Calculated properties

| formula | space group | system | theory | remark | result |
|---|---|---|---|---|---|
| TiN(111) capped by a complete O layer occupying the sites the next N layer would take, one O in three bearing H | - | band of the antisymmetric Ti-O stretch of OH bonded to three Ti (mixed with the antisymmetric Ti-O stretch of O bonded to Mo and three Ti; 5 modes per cell) at the reacting site after the step O-H* + MoO2Cl2 → O-MoO2Cl* + HCl, cell area 0.9 nm² | rev-vdW-DF2 | not checked against measurements; an idealized termination; the product may have lower forms; less sure, as it couples to atoms that were held | integrated IR absorption intensity per cell, polarised along the surface normal 0.2 km/mol |
| ligand-exchange reaction (cod)Pt(CH3)2 + SiH2Cl2 → (cod)PtH(CH3) + SiHCl2CH3 in the gas phase | - | cod: 1,5-cyclooctadiene | transition-state theory with Eckart tunneling on PBE0-D3(BJ)//ωB97X-D3(BJ) | not checked against measurements; part of the path wasn't followed, so the barrier may be higher | log10 k at 100 °C (high-pressure limit, k in cm³ molecule⁻¹ s⁻¹) -22.1; log10 k at 200 °C (high-pressure limit, k in cm³ molecule⁻¹ s⁻¹) -20.9; log10 k at 300 °C (high-pressure limit, k in cm³ molecule⁻¹ s⁻¹) -20.0; log10 k at 400 °C (high-pressure limit, k in cm³ molecule⁻¹ s⁻¹) -19.4 |
| low-density a-InGaZnO4 model with ρ = 5.24 g·cm⁻³ | - | H on metal at an O vacancy holding one H (charge -1; with two electrons trapped on metals) | r2SCAN | such values missed their lab check, which had only other elements; a learned potential made the glass; some sites may ionize in a larger cell; some sites include a lasting rearrangement of the glass; most sites are probably less stable than at charge +1 | ²H nuclear quadrupole coupling constant C_Q (mean absolute value, 30 sites) 0.067 MHz; magnitude of the ²H NQCC C_Q, lowest of 30 sites 0.040 MHz; unsigned quadrupolar coupling C_Q of the ²H nucleus, greatest value among 30 sites 0.094 MHz; 1σ scatter of absolute ²H C_Q values over 30 sites 0.015 MHz; magnitude of the ²H quadrupole coupling constant C_Q (e²qQ/h), mean of 10 sites bonded to 1 Ga and 1 Zn 0.070 MHz |
| α-cristobalite SiO2(101) with 4.9 single silanols per nm² | - | band of the antisymmetric deformation of CH3 bonded to N (11 modes per cell) at the reacting site after the step Mg-O-H* + Hf(NMe2)4 → Mg-O-Hf(NMe2)3* + HNMe2 (earlier: MgCp2 binds at O-H and loses Cp as CpH, then H2O replaces the grafted group's Cp with OH, releasing CpH), 1.6 nm² cell | r2SCAN+rVV10 | not checked against measurements; the product may have lower forms | integrated IR absorption intensity per cell, polarised along the surface normal 27 km/mol |
| amorphous phase of In-Ga-Zn-O with 2:1:3 cation stoichiometry | - | Zn atom (bonded to 4 O; 3.65 Å from the defect) at interstitial H (charge -1; as H on metal; nearest metals Zn at 1.7 Å, Zn at 1.8 Å, Zn at 1.9 Å, Ga at 3.5 Å and In at 3.5 Å) | HSE06 on r2SCAN geometries | such values missed their lab check; a learned potential made the glass; usually not the lowest form at this charge; includes a lasting rearrangement of the glass; the sign means little, as η is near 1 | nuclear quadrupole coupling constant C_Q of ⁶⁷Zn -16.9 MHz |
| diamond cubic silicon | Fd-3m | C interstitial, M_tot = 1 μ_B at q = +1, M_tot = 0 μ_B at q = 0 | DD-r2SCAN | such barriers missed their lab check, and real ones can be far lower | classical barrier to electron trapping by the defect in charge state +1, from configuration-coordinate curves 1.34 eV; Marcus-theory energy barrier to electron capture, initial charge +1 1.25 eV; nonradiative hole capture barrier in the Marcus approximation, charge state 0 before capture 0.12 eV |
| beta-silicon carbide | - | interstitial Zr (Zr_{i}) diffusion, path: the lowest for long-range travel, charge +2 | PBEsol | a change of spin could lower the barrier; a rival form or path lies close; not checked against measurements | ΔP_min, lowest principal value of the transition-state elastic dipole tensor less the orientational average of the ground-state one (P > 0 for expansion) -4.7 eV; middle eigenvalue of ΔP = P_saddle − ⟨P_ground state⟩, with ⟨ ⟩ the average over orientations (positive for lattice expansion) 1.0 eV; highest principal value of the activation elastic dipole tensor (saddle point minus orientation-averaged ground state, positive for expansion) 12.8 eV |
| gas-phase reaction CoCp2 + SiCl(OSiH3)3 → CoCpCl + Si(OSiH3)3(cyclo[CHCHCHCHCH]) | - | second reactant: a molecular model of a chloride; surface modeled: silica | PW6B95-D3(BJ)//ωB97X-D3(BJ) | not checked against measurements | Δ‡H at 298 K (quartet path, vs. separated reactants) 121.5 kJ/mol |
| reaction Ir(Me-amd)(CO)2* → Ir(Me-amd)(CO)* + CO* on Ir(111) precovered with 5.6 CO per nm² | - | 1.61 nm² cell, Me-amd: N,N'-dimethylacetamidinate | harmonic transition-state theory on RPBE//rev-vdW-DF2 | the barrier may be too high, as the path starts above the reactants' lowest state; may be too fast, as any rise to the separated fragments isn't counted; the reactant is unbound in this method, so this means little | log10 of the rate constant of the forward reaction in s⁻¹ at 200 °C 13.0; log10 of the rate constant of the forward reaction in s⁻¹ at 300 °C 13.1; log10 of the rate constant of the forward reaction in s⁻¹ at 400 °C 13.1 |
| monoclinic HfO2 | P21/c | vanadium (V, which isn't a vacancy) on Hf's site, charge 0, spin 1/2, about C1 symmetry, nucleus: O with 3 Hf at 2.14 to 2.25 Å and 1 V at 2.18 Å, 2.18 Å from the atom with the most spin | DD-PBE0 on HSE06 geometries | - | ¹⁷O A_iso 2.49 MHz; ¹⁷O dipolar hyperfine coupling T (A∥ = a_iso + 2T) -2.58 MHz; ¹⁷O quadrupolar coupling constant CQ -1.88 MHz; local spin population from Voronoi analysis 0.004 electrons |
| 2D PbGeSSe sheet with the SnS prototype structure, Ge and S on the upper face and Pb and Se on the lower face | - | polar initial guess, then relaxed | r2SCAN | not checked against measurements | length of the armchair lattice vector 4.664 angstrom; length of the zigzag lattice vector 3.939 angstrom; geometric thickness (between the outermost planes of atomic centers) 2.78 angstrom; polar metal displacement (armchair direction) 0.533 angstrom; 2D polarization (in-plane) 374 pC/m; ΔV (vacuum above minus vacuum below) -1.186 V |
| hydroxylated α-Al2O3(0001) (5.1 terminal OH nm⁻², 5.1 bridging OH nm⁻²) | - | reaction O-H* + WF6 → O-WF5* + HF (first ligand exchange), 1.37 nm² supercell | HSE06-D3(BJ)//r2SCAN+rVV10 | - | energy of the slab's lowest unoccupied state relative to the vacuum level after reaction and removal of any gas-phase product -4.84 eV |
| zincblende ZnO with 4.17% Si and 4.17% charge-compensating vacancies on the cation sublattice | - | stress-free, Zn44Si2O48 SQS supercell, one configuration | r2SCAN | not checked against measurements | a-axis length 4.539 angstrom |
| unsupported (0001) nanosheet of 6 cation layers taken from the wurtzite polymorph of ZnO (P6_3mc) | - | 1 each of F⁻ and H⁺ adsorbed on the positive and negative surfaces, respectively, per 2×2 cell of 36 Å² | r2SCAN+rVV10 | not checked against measurements | polar displacement ratio u_mid/u_bulk (mid-film component along u_bulk) 76 %; magnitude of the in-plane cation–anion polar displacement at the film center 0.000 angstrom; polar displacement Δz (cation minus anion) in the central layers of the slab, toward the positive surface 0.473 angstrom |
| additional bismuth atom in the amorphous Ru50Zr50 matrix | - | starting positions at the largest voids, after relaxation, mean over sites | PBEsol on r2SCAN geometries | the same calculation in r2SCAN missed its lab check; a learned potential made the glass; single hops understate the barrier to diffusion | smallest single-jump activation barrier 1.37 eV |
| Ru(10-11) slab with a single Pt-for-Ru substitution at 0.3 Å depth | - | - | RPBE on rescaled rev-vdW-DF2 geometries | the same calculation in rev-vdW-DF2 missed its lab check on pure metals | ΔE_sub (Pt from Pt(s), Ru to Ru(s)) -0.74 eV; E_seg (vs. equivalent site 4.4 Å deep, negative when this site is preferred) -0.72 eV |
| thermal ALD of PtSi on Si-terminated PtSi(011) (axes b < a < c) from Pt(CH3)3Cp, then Si2H6 | - | doses: 10 Pa for 2 s then 100 Pa for 10 s, with 5 s purges | a mean-field microkinetic model on r2SCAN+rVV10//rev-vdW-DF2 (worse than guessing on published processes) | this model missed its lab check; the model has no sink for the precursor's carbon, so any that stays limits growth; saturation is unsure, as dense layers rebuild the surface; no growth of PtSi; that may be false, as this functional puts deposition too far uphill | net Pt deposition per ALD cycle at 100 °C 0.00 atoms/nm²; net Si deposition per ALD cycle at 100 °C 0.00 atoms/nm²; net Pt deposition per ALD cycle at 200 °C 0.00 atoms/nm²; net Si deposition per ALD cycle at 200 °C 0.00 atoms/nm² |
| OOH on (111)-oriented rhodium with a preadsorbed MeCp density of 1.9 × 10¹⁴ cm⁻² | - | surface cell area 1.57 nm² | rev-vdW-DF2 | an adsorbed state may be short-lived | minimum bond length from adsorbed-species oxygen to surface rhodium 2.09 angstrom; d(O–O) in the adsorbate 1.55 angstrom; d(O–H) in the adsorbate 0.99 angstrom |
| reaction Si3H8* → SiH3SiH2SiH2* + H* on Ni/Si-terminated NiSi(111) precovered with 1.9 (EtCp) per nm² | - | surface cell area 1.54 nm² | optB88-vdW//rev-vdW-DF2 | the same calculation in rev-vdW-DF2 missed its lab check on clean surfaces' barriers; a lower path, on which other bonds change too, may exist; the clean surface's value is doubtful; the clean surface's cell may differ in width | ΔEa,app (covered − clean), with gas-phase reference states 0.64 eV |
| clean Al(111) surface | - | F atom (in F5W; bonded to W, and to Al of the surface; one of 3 alike) of the adsorbed product of the step WF6 → WF5* + F*, adsorbed at a surface density of 0.91 × 10¹⁴ per cm² | PBEsol ΔSCF on r2SCAN+rVV10 geometries | its lab check passed, but had no case like this; the product may have lower forms | F 1s core-level binding energy relative to EF (calibrated against one experimental peak) 685.46 eV |
| HfSiO4 | I41/amd | B on Si's site, net spin 2 μB at charge +1 and 1 μB at charge 0 | DD-r2SCAN | the same atoms are lower as another defect; such values missed their lab check | 0 K emission peak width (FWHM) for capture of a CBM electron by the +1 charge state 0.54 eV |
| tetragonal (P4mm) BaTiO3(001) sandwiched between short-circuited Pt(001) electrodes | - | TiO2-terminated, 17 cation planes thick, fcc Pt electrodes lattice-matched to the film, sharp monodomain model, top interface's terminal cations fully replaced by Nb, P up toward the top interface, cation planes numbered from the bottom (P-tail) interface | r2SCAN+rVV10 | not checked against measurements | layer-resolved out-of-plane cation–anion polar shift (cation layer 1) 0.06 angstrom; layer-resolved out-of-plane cation–anion polar shift (cation layer 2) 0.15 angstrom; layer-resolved out-of-plane cation–anion polar shift (cation layer 3) 0.15 angstrom; layer-resolved out-of-plane cation–anion polar shift (cation layer 4) 0.14 angstrom; layer-resolved out-of-plane cation–anion polar shift (cation layer 5) 0.15 angstrom; layer-resolved out-of-plane cation–anion polar shift (cation layer 6) 0.14 angstrom |
| perfect crystal of fluorite NiSi2 | - | uniaxially strained normal to (113) at 0 K, clamped laterally, no shear deformation, smallest cell, slip suppressed by construction | RPBE | not checked against measurements | peak normal stress σ_max in an ab initio tensile test 21.0 GPa |
| one HCl molecule on free-standing graphene with a six-atom hole (one ring) | - | in its physisorption well | r2SCAN+rVV10 | the molecule can also react with the sheet | centre-of-mass distance to the sheet's mid-plane 2.26 angstrom; COM-to-defect-center distance projected onto the sheet plane 0.01 angstrom; angle between the line from the molecule's Cl to its H and the normal that points away from the sheet 165 degrees; Bader charge of the molecule -0.01 e; closest H(molecule)···C(sheet) contact 2.80 angstrom; closest Cl(molecule)···C(sheet) contact 3.72 angstrom |